(10-10)-oriented Nb3SeS3 surface in P6_3/m by r2SCAN+rVV10 -> surface energy 0.86 J m-2
FeCoNi3 in Cmcm by r2SCAN+DMFT at 600 K with a fixed double counting, paramagnetic, with an assumed rate for phonons -> ρ(T = 600 K) calculated within DMFT 63.5 μΩ·cm, thermopower S (DMFT, PM phase, 600 K) 16 μV K⁻¹
In3Se2S2 in C2/m by r2SCAN+rVV10 -> cell volume per atom 23.5 A^3/atom
(0001)-oriented BiScTe3 surface in R3m by r2SCAN+rVV10 -> surface energy 0.23 J m-2
TbAl2Ge2 in P-3m1 by r2SCAN+rVV10 -> shear elastic modulus 41 GPa, E 106 GPa
Fe3Co4Si in I4/mmm by DFT-r2SCAN -> largest atomic magnetic moment 3.13 μB, magnetisation μ_0M 2.04 T, absolute DOS spin polarization at E_F 27 %, E(lowest non-FM order) − E(FM) 201 meV per magnetic atom
HfTiN2 in R-3m by the bands' velocities (r2SCAN, with PBEsol's spin-orbit correction) -> r²SCAN intraband plasma frequency with spin-orbit coupling correction, if any 7.05 eV
LaYIn6 in P4/mmm by linear response in r2SCAN -> electron-phonon coupling constant λ 0.51
pyroxene CaNiGe2O6 by r2SCAN+U -> volumetric mass density 4.79 g/cc, energy above the convex hull of competing phases 6 meV/atom
ScTi2Cu4 in I4/mmm by phonons alone in r2SCAN, at 300 K -> r2SCAN electron mean free path at 300 K, including any spin-orbit correction 5.8 nm, ρ_ph(300 K) 25.01 μΩ·cm
SrZnOSe in P63mc, (20-21) surface by DFT-r2SCAN -> surface energy 0.67 J m-2
GeAs3S6 in R3 by r2SCAN, for the best-conducting or the mean polarisation -> photon energy for an interband contribution of 1 to the imaginary permittivity (light polarized along the best-conducting direction or polarization-averaged) 0.73 eV, lowest plasmon excitation energy (polarization-averaged or polarized along the best-conducting direction) 0.53 eV
AgGa3As2Se2 in P-4m2, temperature: 300 by DFT-HSE06 -> c-axis lattice thermal conductivity at 300 K from the Boltzmann transport equation with HSE06 1.59 W/m·K
CdZn3S4 in P3m1 by DFT-r2SCAN -> formation energy -0.92 eV per atom
GaAlN2 in P3m1 by ensemble Monte Carlo (on r2SCAN's valleys corrected by HSE06) -> electron velocity roll-off from the peak field E_p to 2E_p 32 %, peak electron drift velocity 2.83 10⁷ cm/s, E-field to attain 90% of max. electron velocity 200 kV/cm, μ_e along the field (Monte Carlo) 1400 cm²/Vs, electric field at peak electron drift velocity 290 kV/cm, mean electron energy ⟨E⟩ (F = 100 kV/cm) 0.085 eV
CuMg2InS4 in I-42m by phonons at Γ and the response to a field (r2SCAN+rVV10) -> AMSET input static dielectric constant ε_0 7.9, effective PO phonon energy ħω_PO 43 meV
TiVB4 in P6/mmm by phonons alone in r2SCAN, at 300 K -> r2SCAN electron mean free path at 300 K, including any spin-orbit correction 12.3 nm, resistivity due to phonon scattering at 300 K, calculated with the r2SCAN functional and any correction for spin-orbit interaction 7.96 μΩ·cm
Ca2Pt2Ge in C2/c by DFT-r2SCAN -> cell volume per atom 21.0 A^3/atom
orthorhombic zinc tin nitride in Pna2_1 by Boltzmann equation in the hybrid HSE06 -> off-diagonal fraction κ_OD/κ_L at 300 K from phonon Boltzmann transport at the HSE06 level 0.57 %, κ_L anisotropy (max/min) at 300 K from the HSE06 phonon BTE 1.08, HSE06-BTE phonon thermal conductivity at 300 K, minimised over all directions 44.15 W/m·K, mean ratio of phonon linewidth to phonon frequency at 300 K from the Boltzmann equation with HSE06 force constants 0.43 %, mean phonon thermal conductivity at 300 K from Boltzmann transport with the HSE06 hybrid functional 45.81 W/m·K, isotropically averaged κ_ph for 20 nm grains at 300 K at the HSE06 level 7.46 W/m·K
Pr5Co2B6 in R-3m by r2SCAN with the coupling to phonons -> electronic specific heat coefficient γ calculated with r2SCAN 9.71 mJ/(mol K²)
Ga3AlP4 in P-43m by r2SCAN+rVV10 -> cell volume per atom 20.2 A^3/atom
Nd3FeO6 in Cmc21 by DFT-r2SCAN (remark: 4f moments left out) -> largest atomic magnetic moment 3.63 μB, magnetisation μ_0M 0.39 T, E(lowest non-FM order) − E(FM) 1 meV per magnetic atom
V3GaC in Cmcm by DFT-r2SCAN -> room-temperature resistivity 72.2 μΩ·cm
spinel zinc indate, gap: HSE06, wavelength: 589, thickness: 500 by DFT-r2SCAN -> calculated Kane parameter E_p for the transition across the lowest direct bandgap 0.00 eV
ZnGaPS in R3m by phonons at Γ and the response to a field (r2SCAN) -> AMSET input static dielectric constant ε_0 10.1, effective PO phonon energy ħω_PO 43 meV
(101)-oriented CsHg3Bi surface in I4mm by r2SCAN+rVV10 -> surface energy 0.37 J m-2
löllingite-type ruthenium diarsenide by DFT-r2SCAN -> shear elastic modulus 119 GPa, E 288 GPa
(012)-oriented Ca2MnSnO6 surface in P2_1/c by r2SCAN+U -> surface energy 1.61 J m-2
Zr2Pd in Cmcm by Meep, on r2SCAN -> contrast of the reticle's dense line/space pattern 92.5 %, best focus (BF) difference between two pitches on the photomask 12.1 nm
HfZr3O8 in I-42m by DFT-r2SCAN -> formation energy -3.73 eV per atom
SnSb3 in R-3m, element: Sn by r2SCAN+rVV10 -> ¹¹⁹Sn IS range over all sites 0.00 mm/s, ΔE_Q(¹¹⁹Sn) 0.12 mm/s
MgHf3N in Cmcm by DFT-r2SCAN -> cell volume per atom 17.8 A^3/atom